First-principles data

formula & space group & system & method & remark & result \\
\hline
LaZnAl₂Si & I4mm & Si_Zn× center, 25-atom host supercell & r2SCAN & - & mean density of states in a window of roughly ±0.4 eV centred on E_F 0.393 states/eV per atom \\
LaRhSn₂ & Cmcm & (001) face, film thickness 9.2 Å & HSE06 & doubtful: it includes the strain energy of another functional's geometry & surface formation energy 1.0 J/m² \\